We ran HSE06 on r2SCAN geometries on a Zn atom (bonded to 4 O; 3.76 Å from the defect) at interstitial H (charge +1; as a hydroxyl; nearest metals Zn at 2.2 Å, Zn at 2.3 Å, Zn at 2.5 Å, Zn at 2.7 Å and Zn at 2.7 Å) in a-In-Zn-O (cation ratio In:Zn = 1:3) (remark: such values missed their lab check; a learned potential made the glass) and found that its quadrupole coupling C_Q of ⁶⁷Zn is 18.4 MHz.
When the removal of one surface atom as SiBr2(g) on initially bare Si(111), with adatoms and rest atoms (2×2), after adsorbing 1.3 Br per nm² (1.53 nm² cell) is calculated with RPBE//r2SCAN+rVV10 (remark: not checked against measurements; an upper bound), the removal energy (at the easiest site found, with any ligands taken from the surface) is 3.47 eV.
We ran TASK on r2SCAN+rVV10 geometries on (0001)-oriented wurtzite Al0.67Sc0.33N between shorted (111)-oriented platinum electrodes (8 cation planes thick, ordered alloy with zigzag chains of the rarer cation, fcc Pt strained to fit the film, abrupt single-domain model, with W in place of the metal of the electrode's first plane at its top interface) (remark: not checked against measurements; an electrode reconstructed) and found that its difference between the polarities in the two interfaces' mean electron barrier (polarized up minus down) is 0.24 eV.
We ran rev-vdW-DF2//r2SCAN+rVV10 on the reaction 1/2 O2(g) → O(surface) on clean ZrN(100) surface after uptake of 7.2 O atoms/nm² (0.84 nm² cell) (remark: not checked against measurements; a rebuilt layer, which a real surface needn't reach; the slab may be too thin) and found that its mean reaction energy (from zero up to this coverage) is -3.99 eV and its mean reaction energy (from 4.8 per nm² up to this coverage) is -4.13 eV.
When an Sn atom dissolved interstitially in amorphous ZrO2 (charge +1, Fermi level at mid-gap, mean over cells' lowest sites) is calculated with r²SCAN (remark: not checked against measurements; a learned potential made the glass; charge or spin leaves the guest in some cells), the solution energy (against bulk Sn) is 1.41 eV and the solution energy (against a free Sn atom) is -1.72 eV.
When a C atom (bonded to 2 H and C, and to N of the surface) of intact adsorbed C2H4 on bare, unpassivated (10-10) GaN (coverage 1.01 per nm²) is calculated with r2SCAN on r2SCAN+rVV10 geometries, the Bader charge of C (ground state) is 0.32 e, the Bader charge of C (with the core hole, counting its charge) is -0.77 e and the adsorbate's gain of Bader electrons with the core hole (which overstates the charge transfer) is 0.68.
We ran r2SCAN ΔSCF on r2SCAN+rVV10 geometries on a Cl atom (bonded to Mo) of intact adsorbed MoOCl4 on bare, unpassivated (100) TiN (coverage 0.86 per nm²) (remark: not checked against measurements; partly dissociated, with a bond stretched by over 18%; may be in another magnetic state) and found that its initial-state part of the Cl 2p3/2 shift (relative to Cl bonded to Mo in gaseous MoOCl4, after adding the adsorbate-free surface's work function) is -3.80 eV.
When a surface Ge atom (bonded to H and 3 Si; 2.0 Å below the adsorbate-free surface's top heavy atom) beside reacted SiH3(NiPr2) (split into C6H16ClNSi (with Cl from the slab, with no bond to the surface) and H (on Ge)) on Si0.5Ge0.5(100)-(2×1) with the dangling bond of every dimer atom saturated by one Cl (coverage 0.82 per nm²) is calculated with PBEsol ΔSCF on r2SCAN+rVV10 geometries (remark: its lab check passed, but had no case like this; one random arrangement of the alloy; a 3p hole stands in for the 3d one; other products may be lower), the core-level Ge 3d5/2 binding energy (from the vacuum level of the adsorbate-free surface, calibrated to one measured line) is 35.03 eV and the core-level Ge 3d5/2 binding-energy shift (relative to the substrate's own line) is 0.07 eV.
When N incorporated on the P sublattice next to Si incorporated on the Ga sublattice in GaP (charge -1, Cs symmetry, local vibrational mode: the highest of 8, shared by the defect's N and Si) is calculated with PBEsol at r2SCAN's lattice, the harmonic wavenumber (64-site cell, one k-point) is 789 cm-1.
When the band of the bend of NH bonded to two Si (mixed with the antisymmetric Si-N stretch of NH bonded to two Si; one mode per cell) at the reacting site after the step N-H* + Hf(OMe)4 → N-Hf(OMe)3* + MeOH on β-Si3N4(0001) surface terminated with 6.0 NH2 and 6.0 NH per nm² (1.5 nm² cell) is calculated with rev-vdW-DF2 (remark: not checked against measurements; the product may have lower forms), the infrared intensity (per cell, field normal to the surface) is 12 km/mol.
When B on C's site next to a vacancy of C in C in Fd-3m (net spin 1 μB at charge -2 and 0 μB at charge -3) is calculated with HISS (remark: the pair isn't bound at some charges; an unsure charge correction), the mass-weighted displacement ΔQ between the charge states (-2/-3) is 0.63 amu^½ Å and the largest displacement of an atom between the charge states (-2/-3) is 0.13 Å.
We ran TASK on r2SCAN geometries on F-43m InAs containing 5.6×10²⁰ cm⁻³ of Ti_In defects (3.12% of In sites) (periodic array of neutral dopants, at the undoped r2SCAN+rVV10 lattice, site symmetry -42m, no spin-orbit coupling) (remark: not checked against measurements; another form is close in energy, and other methods may prefer it) and found that its mean energy of the lowest minority-spin Ti d level in the conduction band (above the valence band edge) is 2.09 eV, its bottom of the lowest minority-spin Ti d level in the conduction band (above the valence band edge) is 2.00 eV, its top of the lowest minority-spin Ti d level in the conduction band (above the valence band edge) is 2.13 eV, its filling of the lowest minority-spin Ti d level in the conduction band is 0.0 % and its share on Ti of the lowest minority-spin Ti d level in the conduction band is 60 %.
We ran harmonic transition-state theory on rev-vdW-DF2 on the reaction SiH3Cl* → SiH2Cl* + H* on Co/Si-terminated CoSi(100) precovered with 1.3 iPr-amd per nm² (1.56 nm² cell, iPr-amd: N,N'-diisopropylacetamidinate) (remark: this method missed its lab check on clean surfaces' barriers) and found that its log10 of the backward rate constant in s⁻¹ (300 °C, per site at unit coverages) is 8.3 and its log10 of the reaction probability per collision from the gas (300 °C, if the layer doesn't block it) is 0.0.
When the etch step *HfF4 + *O + HF(g) + HF(g) → *HfF4-F + *O-H + HF(g) (HF splitting its H-F bond over HfF4 and O, with a second HF as the proton's relay) on fluorinated m-HfO2(-111) with 18.3 F/nm² (at a site where one Hf atom starts bonded to O at 1.96, O at 1.98, O at 2.22, F at 2.01, F at 2.05, F at 2.14, F at 2.34 Å, 1.31 nm² cell) is calculated with rev-vdW-DF2//r2SCAN+rVV10 (remark: not checked against measurements; the product is barely a minimum; the surface is metastable, as it has a lower form), the reaction energy (from the separated reactants to the adsorbed products, before desorption) is 0.25 eV.
We ran HSE on interstitial hydrogen close to the interface between Al2SiO5 and GaN(0001) (2.3 Å into the amorphous Al2SiO5 from interface 2, the N face, (000-1), of GaN against Al2SiO5, bonded to 2 O at charge +1, bonded to 1 Al at charge -1, Fermi level at the VBM of GaN, against H2 molecules) (remark: one site in one model; not checked against measurements) and found that its formation energy (charge +1) is -2.25 eV and its formation energy (charge -1) is 3.17 eV.
We ran HISS on interstitial H in rutile TiO2 in P42/mnm (net spin 0 μB at charge +1 and 1 μB at charge 0) (remark: depends on the cell's size; the host also self-traps holes; from an extrapolated curve; such barriers missed their lab check, and real ones can be far lower) and found that its Marcus capture barrier (hole capture at charge 0) is 1.03 eV.
We ran r2SCAN+rVV10 on one N2 molecule in amorphous Hf2Si2O5N2 (at one cell's bottleneck, in a ring of 1 Hf, 5 Si, 4 N and 2 O atoms, centred 2.15 Å from the nearest atom of the undisturbed glass, closest contact N to O 2.32 Å, at the transition state) (remark: a learned potential made the glass; for the intact gas, which may also react with the glass) and found that its harmonic wavenumber of the guest with the glass held still (highest mode) is 2460 cm-1, its harmonic wavenumber of the guest with the glass held still (2nd highest mode) is 350 cm-1, its harmonic wavenumber of the guest with the glass held still (3rd highest mode) is 330 cm-1, its harmonic wavenumber of the guest with the glass held still (4th highest mode) is 290 cm-1 and its harmonic wavenumber of the guest with the glass held still (5th highest mode) is 240 cm-1.
We ran ωB97X-D3(BJ) on gaseous Mo(CH3O)Cp(CO)3 and found that its dipole moment is 3.34 D.
We ran r2SCAN+rVV10//rev-vdW-DF2 on (CH3)2NNH2(a) → N(CH3)2(a) + NH2(a) on chlorine-precovered molybdenum (110) at 8.0 Cl nm⁻² (1.12 nm² cell) (remark: the same calculation in rev-vdW-DF2 missed its lab check on clean surfaces' barriers; the layer rearranges into a higher form than its reference, and a lower one may exist; the barrier may be too high, as the path starts above the reactants' lowest state) and found that its activation barrier from the adsorbed reactant is 0.78 eV.
When the reaction Si-O + H2 → Si-H + H-O of one molecule with one Si-O bond in SiO2 (amorphous, densified) (at one 1.61 Å bond picked as typical, with the attacked Si bonded to 4 O, and the leaving O to 2 Si at an angle of 142° to the bond) is calculated with r2SCAN+rVV10 (remark: this method missed its lab check on reaction energies; the glass is a bond-switching model), the reaction energy (from the free gas and the empty glass, negative if favourable) is 1.74 eV.
When the SiF3-SiH2OH + HO2⁻ reaction in water (Si–Si bond oxidation, silicon cluster model) (3 further explicit waters, etchant at 1 mol/L, multistep oxidation) is calculated with r2SCAN-D4/SMD//B3LYP-D4 (remark: this method missed its lab check), the Gibbs energy of the reactant complex relative to the separated reactants (25 °C) is -27.6 kJ/mol, the Gibbs energy of the first transition state relative to the separated reactants (Si-O forms and 3 H transfers, 25 °C) is -24.3 kJ/mol, the Gibbs energy of the intermediate relative to the separated reactants (adduct, 25 °C) is -65.0 kJ/mol, the Gibbs energy of the second transition state relative to the separated reactants (Si-O forms, Si-Si breaks, O-O breaks and 3 H transfers, 25 °C) is -71.8 kJ/mol and the Gibbs energy of the product complex relative to the separated reactants (25 °C) is -640.5 kJ/mol.
When Co incorporated on the Y sublattice in C-type Y2O3 (charge -2, spin 1, on the Y site with 6 O at a mean 2.28 Å, about C1 symmetry, nucleus: Y with 6 O at 2.23 to 2.36 Å, 3.27 Å from the atom with the most spin) is calculated with HSE, the net spin on the atom (in its Voronoi cell) is -0.033 electrons, the net s spin on the atom (in its PAW sphere) is -0.001 electrons, the net p spin on the atom (in its PAW sphere) is -0.007 electrons, the net d spin on the atom (in its PAW sphere) is -0.016 electrons and the net f spin on the atom (in its PAW sphere) is -0.002 electrons.
When one NO molecule in amorphous As2Se3 (at one cell's bottleneck, centred 1.89 Å from the nearest atom of the undisturbed glass, closest contact N to As 2.17 Å, at the transition state) is calculated with r2SCAN+rVV10 (remark: a learned potential made the glass; the search can miss sites where the gas takes an electron or reacts; what the saddle joins is unconfirmed; the gas is partly an ion, which semilocal DFT favours), the Bader charge of the molecule is -0.43 e, the share of the free molecule's spin that stays on it is 0.91, the bond length in the molecule is 1.210 Å, the largest displacement of an atom of the glass is 0.65 Å and the strain energy of the glass is 0.49 eV.
We ran r2SCAN ΔSCF on r2SCAN+rVV10 geometries on an O atom (in a molecule with no bond to the surface; bonded to C; accepting 2 H bonds from O) of intact adsorbed benzaldehyde on hydroxyl-covered (0001) face of alpha-Al2O3 bearing 15.3 bridged OH groups per square nanometre (coverage 0.73 per nm²) (remark: not checked against measurements) and found that its initial-state part of the O 1s shift (relative to O bonded to C in gaseous benzaldehyde) is 0.01 eV.